formula	symmetry	case	functional	remark	result
ordered Hf0.5Zr0.5O2	Cmmm, No. 65	oxygen-site hydrogen (H_O), occupying the 4g lattice site, which has 1 hafnium and 2 zirconium nearest neighbours at 2.10 Å on average	DD-RSH-CAM	this charge state isn't settled	distance from the H atom to its nearest neighbour, Zr (charge -2) 2.04 Å; displacement of the H atom from the lattice site (charge -2) 0.49 Å; distance from the H atom to its nearest neighbour, Zr (charge -3) 2.02 Å; displacement of the H atom from the lattice site (charge -3) 0.69 Å
ZrO2 (zirconium(IV) oxide)	Pca2_1, No. 29	oxygen-site hydrogen (H_O), site 4a, local environment Zr: 3, O: 1, mean bond length at the site 2.23 Å	DFT-HSE06	-	distance from the H atom to its nearest neighbour, Zr (charge +1) 2.13 Å; displacement of the H atom from the lattice site (charge +1) 0.04 Å; distance from the H atom to its nearest neighbour, Zr (charge -1) 2.06 Å; displacement of the H atom from the lattice site (charge -1) 0.44 Å